Calculated properties

hybrid DFT (HSE06) predicts that the nitrogen-vacancy–fluorine complex near the interface of SiO₂-capped polar GaN (SiO₂/GaN interface 2, nitrogen-polar (0001̄) orientation of the GaN, 5.9 Å into the GaN) (remark: one site in one model; this method missed its lab check) has an isotropic HFCC (69Ga) of the atom with the largest spin population, charge state +1 of 1890.8 MHz.